First-principles data

Compound	Space group	System	observed	Method	Result
monoclinic ScCu$_{12}$Bi$_{10}$GdSr$_{12}$S$_{36}$	Pm	-	-	r2SCAN meta-GGA	incompressibility 54 GPa
LuCoSi	Pnma	-	-	r2SCAN meta-GGA	modulus of rigidity (G) 77 GPa; Young's modulus 191 GPa
monoclinic Hg$_2$Mg$_2$Ag$_3$Tl$_5$Na$_2$S$_{14}$	P2$_1$	neutral V$_{Ag}$	-	r2SCAN meta-GGA	vacancy-induced Δμ$_{tot}$ 0.00 μB
Cd3Ga2Ge3O12	Ia-3d	-	-	r2SCAN meta-GGA	volume per atom 11.4 A^3/atom
orthorhombic SnKCl$_3$	P2$_1$2$_1$2$_1$	-	-	derived from HSE06, and from the study of self-trapping (r2SCAN+rVV10, with the carrier's self-interaction removed)	calculated energy gap minus the level depth of the self-trapped hole polaron 1.91 eV
rhombohedral Sr$_8$Ba$_3$Rb$_2$Te$_{12}$	R-3m	-	-	vdW-DF-cx	ΔE$_f$ -1.66 eV atom⁻¹
tetragonal MgSO$_4$	I4$_1$/amd	-	MgSO4 (orthorhombic): formation enthalpy -1278.2 kJ/mol (298 K)	r2SCAN meta-GGA	ΔE$_f$ -2.05 eV atom⁻¹
orthorhombic YCa$_5$Ge$_3$	Imm2	-	-	r2SCAN meta-GGA	formation energy ΔE$_{cp}$ relative to the most competing phases 41 meV atom⁻¹; total DOS at the Fermi energy 0.48 per eV per atom
orthorhombic CuNiSb$_2$	Pnnm	-	-	r2SCAN meta-GGA	net magnetic moment μ 0.00 μ_B/atom
triclinic Sn$_5$Al$_{12}$CdO$_{24}$	P1	-	-	r2SCANh	volume per atom 14.6 A^3/atom
PdPbSn	Cmce	-	-	r2SCAN meta-GGA	volume per atom 23.4 A^3/atom
orthorhombic SnScNaO$_4$	Pmc2$_1$	-	-	DFT-LDA	net magnetic moment μ 0.00 μ_B/atom
tetragonal Hg$_{11}$Te$_{12}$	P-42m	-	-	r2SCAN+rVV10	incompressibility 36 GPa
Ga5SbAs4	P21	(101) surface	-	r2SCAN+rVV10	γ$_{surf}$ 0.73 J/m^2
orthorhombic Al$_3$GaSb$_3$As	Pmn2$_1$	-	-	r2SCAN+rVV10	ΔE$_f$ -0.29 eV atom⁻¹
(210) monoclinic ZrHf$_2$YN$_4$ surface	P2$_1$/m	-	-	r2SCAN meta-GGA	work function φ 1.77 eV
(0001) trigonal Au$_{15}$Cu$_{21}$Cs$_4$ surface	P-3m1	-	-	r2SCAN+rVV10	work function φ 2.00 eV
(0001) rhombohedral TaTi$_2$Ge$_2$C$_2$ surface	R-3m	slab: large	-	RPBE	E$_{ads}$ of CO (RPBE) -0.13 eV
cubic NiCo$_{28}$	I-43m	-	-	r2SCAN meta-GGA	calculated VBM–CBM gap 0.00 eV
triclinic Mg$_{20}$Sb$_{13}$	P-1	-	-	r2SCAN+rVV10	calculated VBM–CBM gap 0.27 eV
trigonal CdPbTeO$_6$	P312	-	-	r2SCAN meta-GGA	incompressibility 115 GPa
HfTaPd6	P63/mmc	(10-11) surface	-	r2SCAN meta-GGA	γ$_{surf}$ 1.98 J/m^2
Mn3H13P7O17	P1	-	-	r2SCAN+U+rVV10	exfoliation energy 4.6 meV Å⁻²
Sr4Ti4O11	Amm2	(211) surface	-	r2SCAN meta-GGA	γ$_{surf}$ 1.16 J/m^2
orthorhombic SnSi$_7$	Cmcm	-	-	HSE06 hybrid DFT	calculated VBM–CBM gap 0.00 eV
hexagonal Re$_4$C$_2$N	P6$_3$/mmc	NM calculation	-	r2SCAN meta-GGA	volume per atom 10.7 A^3/atom
OsAl2	P6222	-	-	r2SCAN meta-GGA	modulus of rigidity (G) 127 GPa; Young's modulus 316 GPa
MnCo2Pt3	Cmmm	-	-	r2SCAN meta-GGA	ΔE$_f$ -0.33 eV atom⁻¹
Ba13Au14Bi14	P-3	(01-11) surface	-	r2SCAN meta-GGA	γ$_{surf}$ 0.50 J/m^2
hexagonal Ba$_5$B$_3$O$_9$Br	P6$_3$/m	-	-	r2SCAN meta-GGA	volume per atom 18.3 A^3/atom
rhombohedral VCe$_6$O$_{12}$	R-3	-	-	r2SCAN meta-GGA	net magnetic moment μ 0.26 μ_B/atom
rhombohedral BeSe	R3m	-	-	HSE06+D3	net magnetic moment μ 0.00 μ_B/atom